DFT results

- AlMe3 adsorbed on bare ZrN(100), non-dissociative adsorption, θ = 0.73 nm⁻²: r2SCAN+rVV10 (remark: this method missed its lab check; counts from the monomer, though the vapour can be largely dimers) binding energy to the surface (negative if bound) -2.61 eV
- cation-codoped polar orthorhombic HfO₂ containing La (3.12% of cation sites) and Nb (3.12% of cation sites), fully relaxed, single Hf₃₀LaNbO₆₄ SQS: HSE06 (remark: not checked against measurements) polycrystalline bulk modulus in the Hill approximation 208 GPa, shear modulus G (VRH) 112 GPa
- gas-phase reaction ZnH2 → Zn + H2: ωB97M(2)//PBE0-D3(BJ) (remark: not checked against measurements) one-step enthalpy of the transition state relative to the reactants at 298 K 338.8 kJ mol⁻¹
- single gas-phase pair of neutral Ni and Kr atoms, lowest-lying state found, central collision (b = 0), energy in the centre-of-mass frame: scalar-relativistic CCSD(T) (remark: not checked against measurements) distance of closest approach r0 at E = 3 eV 1.759 Å, distance of closest approach r0 at E = 10 eV 1.503 Å, distance of closest approach r0 at E = 30 eV 1.268 Å, distance of closest approach r0 at E = 100 eV 1.009 Å, distance of closest approach r0 at E = 300 eV 0.799 Å, distance of closest approach r0 at E = 1000 eV 0.582 Å
- Heusler Rh₂CuSn: r2SCAN (remark: not checked against measurements) squared Drude plasma energy 26.0 eV²
- amorphous Ga-Zn oxide (Ga:Zn = 5:1), Ga atom (bonded to 4 O at 1.77 to 1.88 Å) (the higher in coupling of 2 such), defect-free, quenched sample 2: LAK on r2SCAN geometries (remark: such values missed their lab check; a learned potential made the glass) ⁷¹Ga quadrupolar coupling constant C_Q -20.5 MHz
- gaseous LaO(OH), name: hydroxooxolanthanum: ωB97X-D3(BJ) shortest central atom–ligand distance d(La–O) 1.930 Å, center-to-ligand d_max(La–O) 2.216 Å, θ_O-La-O 113 degrees
- N dangling bond (backed by two Si) with added H near the interface of SiO2 on Si3N4, 3.7 Å deep in a-Si₃N₄, measured from interface 2: HISS (remark: one site in one model; the defect moves or rebonds away from this site; a lower structure may be missing; not checked against measurements) energy released on binding a free H atom, with the Fermi level at the valence-band maximum of amorphous Si₃N₄ 3.17 eV
- polar orthorhombic (Pca21) ZrO₂ with Ti on 6.25% of the cation sites, in-plane lattice fixed to the polar phase's (111) plane at -3% biaxial strain, most stable orientation of this phase, one Zr₃₀Ti₂O₆₄ special quasirandom structure: HSE06 on r2SCAN+rVV10 geometries (remark: not checked against measurements) energy above the polar Pca2_1 film -0.9 meV per formula unit
- LiNbO3 (R3c), LiNbO3-type structure, in shear on (0001) along [1-100], other stresses relaxed: HSE06 on r2SCAN geometries (remark: the same calculation in r2SCAN missed its lab check) τ_ideal (est. at r2SCAN γ_peak) 5.09 GPa
- an isolated pair of neutral C and Re atoms, lowest electronic state found, relative to the separate atoms: scalar-relativistic ωB97M-V (remark: not checked against measurements) pair potential V(r) at r = 0.2 Å 7129.4 eV, pair potential V(r) at r = 0.25 Å 4350.8 eV, pair potential V(r) at r = 0.3 Å 2838.8 eV, pair potential V(r) at r = 0.35 Å 1915.4 eV, pair potential V(r) at r = 0.4 Å 1324.4 eV, pair potential V(r) at r = 0.45 Å 940.1 eV
- 4H-SiC (P63mc), interstitial P, 4H polytype, charge +1: HSE06 (partly with r2SCAN force constants) + T-matrix (remark: not checked against measurements; the defect's scattering is probably a little low; a weak resonance can come from the cell's size; from a small supercell, whose images affect the defect strongly) resonant frequency of phonon–defect scattering 4.9 THz
- reaction Al(C2H5)(EtCp)* → Al(EtCp)* + C2H5* on Al/Co-terminated CoAl(110): harmonic transition-state theory on RPBE//rev-vdW-DF2 300 °C reverse rate constant per site at unit coverages, log10(k/s⁻¹) -5.0
- gas-phase formation of SiHCl₂CH₂CH₃ and AlH(C₂H₅)₂ from SiH₂Cl₂ and Al(C₂H₅)₃ via ligand exchange: ωB97X-D3(BJ) newly formed Si–C bond distance in product 1 1.85 Å, Mayer bond index for the Si-C bond formed in the first product 1.10, q_Hirshfeld(Si) in product 1 0.36 e, Al-H bond length in the second product (bond formed by the reaction) 1.60 Å, MBO of the newly formed Al–H bond in product 2 0.95, partial atomic charge of aluminum in the second product (Hirshfeld method) 0.54 e
- bare, unpassivated (110) NiAl, Cl atom (bonded to Al, and to Al of the surface; one of 2 alike) of intact adsorbed AlCl3, adsorbate coverage of 1.08 per nm²: RPBE ΔSCF on r2SCAN+rVV10 geometries (remark: its lab check passed, but had no case like this) Cl 2p3/2 XPS peak position on a Fermi-referenced binding-energy scale calibrated with one measured line 198.92 eV
- Cl atom elimination from HfClBr₃ upon gas-phase electron capture to leave the HfBr₃⁻ anion: PBE0-D3(BJ)//ωB97X-D3(BJ) (remark: not checked against measurements) minimum energy thermochemically required for the reaction at 0 K 3.94 eV